{"formula": "orthorhombic Mg8CuIn2", "sg": "Immm", "xc": "r2SCAN", "reflectance at 450 nm [%]": 81, "reflectance at 550 nm [%]": 79, "reflectance at 633 nm [%]": 78, "reflectance at 650 nm [%]": 77}
{"formula": "orthorhombic Ca2CuSi3", "sg": "Fmmm", "xc": "r2SCAN", "reflectance at 450 nm [%]": 43, "reflectance at 550 nm [%]": 42, "reflectance at 633 nm [%]": 41, "reflectance at 650 nm [%]": 40}
{"formula": "rhombohedral La2PtS", "sg": "R-3m", "xc": "r2SCAN+rVV10", "reflectance at 450 nm [%]": 23, "reflectance at 550 nm [%]": 15, "reflectance at 633 nm [%]": 24, "reflectance at 650 nm [%]": 32}
{"formula": "rhombohedral Y8SnAs3Te4", "sg": "R-3m", "xc": "r2SCAN+rVV10", "reflectance at 450 nm [%]": 33, "reflectance at 550 nm [%]": 27, "reflectance at 633 nm [%]": 29, "reflectance at 650 nm [%]": 29}
{"formula": "tetragonal Ni7Sn2GeAs2", "sg": "I4/mmm", "xc": "r2SCAN", "reflectance at 450 nm [%]": 55, "reflectance at 550 nm [%]": 65, "reflectance at 633 nm [%]": 65, "reflectance at 650 nm [%]": 65}
{"formula": "La4Ru2Ag5", "sg": "P2/m", "xc": "r2SCAN", "reflectance at 450 nm [%]": 51, "reflectance at 550 nm [%]": 54, "reflectance at 633 nm [%]": 55, "reflectance at 650 nm [%]": 55}
{"formula": "CsCl-type GdRh", "xc": "r2SCAN", "reflectance at 450 nm [%]": 42, "reflectance at 550 nm [%]": 41, "reflectance at 633 nm [%]": 50, "reflectance at 650 nm [%]": 52}
{"formula": "hexagonal Zr3Ir2Au3", "sg": "P-62m", "xc": "r2SCAN", "reflectance at 450 nm [%]": 50, "reflectance at 550 nm [%]": 46, "reflectance at 633 nm [%]": 51, "reflectance at 650 nm [%]": 53}